Formula & Space group & Case & Method & Remark & Result \\
\hline
monoclinic SnCu$_{3}$In$_{2}$Sb$_{3}$ & Cm & +3% uniaxial strain along [010] & DFT (r2SCAN) & doubtful & density of states within about 0.2 eV of the Fermi level 0.426 states/eV per atom \\
cubic AlCuPtRu & F$\bar{4}$3m & - & hybrid DFT (HSE06) & doubtful: the average over energy may be far from the value at the Fermi level itself, and can even change the other way & density of states within about 0.2 eV of the Fermi level 0.555 states/eV per atom \\
triclinic Pd$_{4}$Ge & P$\bar{1}$ & - & optPBE-vdW & - & density of states within about 0.2 eV of the Fermi level 0.501 states/eV per atom \\
tetragonal Sn$_{4}$AlCu$_{3}$Ca$_{2}$ & P$\bar{4}$m2 & - & optB88-vdW & - & density of states within about 0.2 eV of the Fermi level 0.281 states/eV per atom \\
tetragonal Pd$_{4}$FeSc$_{5}$ & P4/mmm & - & LDA (VWN) & - & density of states within about 0.2 eV of the Fermi level 0.566 states/eV per atom \\
tetragonal MnNb$_{2}$Zr & P4/mmm & +1.5% uniaxial strain along [110] & AM05 & - & density of states within about 0.2 eV of the Fermi level 0.980 states/eV per atom; mean Fermi velocity 3.419 10⁵ m/s \\
trigonal AlK$_{2}$F$_{6}$ & P$\bar{3}$m1 & at 15 GPa & DFT (LDA) & - & density of states within about 0.2 eV of the Fermi level 1.142 states/eV per atom \\
InSnTe2 & P4/mmm & - & hybrid DFT (HSE06) & - & density of states within about 0.2 eV of the Fermi level 0.336 states/eV per atom; mean Fermi velocity 7.322 10⁵ m/s \\
tetragonal Cu$_{2}$CeSi$_{2}$ & I4/mmm & - & DFT (r2SCAN) & doubtful & density of states within about 0.2 eV of the Fermi level 1.046 states/eV per atom \\
cubic SnMg$_{7}$ & Fm$\bar{3}$m & +2% biaxial strain in the (001) plane & DFT (r2SCAN) & - & density of states within about 0.2 eV of the Fermi level 0.369 states/eV per atom; energy relative to the unstrained cell 3.773 meV/atom; mean in-plane stress, positive in tension 1.071 GPa \\
cubic barium vanadium sulfide (BaVS$_{3}$) & Pm$\bar{3}$m & at 6 GPa & DFT-PBEsol & - & density of states within about 0.2 eV of the Fermi level 0.507 states/eV per atom; spin polarisation near the Fermi level 15.54 % \\
hexagonal Ti$_{5}$Si & P$\bar{6}$2m & at 5 GPa & DFT-PBEsol & - & density of states within about 0.2 eV of the Fermi level 1.062 states/eV per atom; enthalpy relative to the R32 structure 39.29 meV/atom \\
tetragonal In$_{5}$AgLa & P4/mmm & - & DFT (r2SCAN) & - & density of states within about 0.2 eV of the Fermi level 0.412 states/eV per atom; shear modulus (Hill average) 24.15 GPa; Young's modulus (Hill average) 63.36 GPa; elastic constant C11 93.50 GPa; elastic constant C12 27.61 GPa; elastic constant C13 43.79 GPa \\
monoclinic Mg$_{2}$Ti$_{5}$ & C2/m & +2.25% uniaxial strain along [010], other dimensions held & DFT (r2SCAN) & - & density of states within about 0.2 eV of the Fermi level 1.257 states/eV per atom; energy relative to the unstrained cell 2.449 meV/atom; uniaxial stress, positive in tension 2.502 GPa \\
V3B2 & P4/mbm & - & DFT (r2SCAN) & - & density of states within about 0.2 eV of the Fermi level 0.344 states/eV per atom \\
tetragonal Pd$_{2}$CaSiP & I4mm & +1% uniaxial strain along [100] & DFT (r2SCAN) & - & density of states within about 0.2 eV of the Fermi level 0.411 states/eV per atom; energy relative to the unstrained cell 0.688 meV/atom; uniaxial stress, positive in tension 1.369 GPa \\
Cu2PbSe2Te & Imm2 & on the lattice of Cu2GeSe2Te & DFT (r2SCAN) & - & density of states within about 0.2 eV of the Fermi level 0.409 states/eV per atom \\
tetragonal zinc peroxide (ZnO$_{2}$) & P4$_{2}$/mnm & - & DFT-PBEsol & - & density of states within about 0.2 eV of the Fermi level 0.931 states/eV per atom; shear modulus (Hill average) 24.10 GPa; Young's modulus (Hill average) 67.72 GPa; energy relative to the Pa-3 structure 522.4 meV/atom; Poisson's ratio (Hill average) 0.405 \\
tetragonal Sn$_{2}$Ag$_{3}$Sb & P4/mmm & on the lattice of Cu3Sn2Sb & DFT (r2SCAN) & doubtful & density of states within about 0.2 eV of the Fermi level 0.339 states/eV per atom \\
TiVAs & P-62m & - & PBEsol+SOC & - & density of states within about 0.2 eV of the Fermi level 0.816 states/eV per atom; largest spin moment on one atom 1.000 μB; largest orbital moment on one atom, in size 0.002 μB \\
Nb6IrCo & I4/mmm & - & rMS-RPBEl & - & density of states within about 0.2 eV of the Fermi level 0.962 states/eV per atom \\
Ga3P2As & Immm & - & hybrid DFT (HSE06) & - & density of states within about 0.2 eV of the Fermi level 0.430 states/eV per atom \\
orthorhombic Cu$_{4}$AgIr$_{3}$ & Pmm2 & - & DFT (LDA) & - & density of states within about 0.2 eV of the Fermi level 0.897 states/eV per atom \\
cubic ZnNa$_{3}$ & Fm$\bar{3}$m & - & DFT (r2SCAN) & - & density of states within about 0.2 eV of the Fermi level 0.429 states/eV per atom; mean Fermi velocity 8.225 10⁵ m/s; shear modulus (Hill average) 4.13 GPa; Young's modulus (Hill average) 11.24 GPa; elastic constant C11 14.63 GPa; elastic constant C12 12.70 GPa \\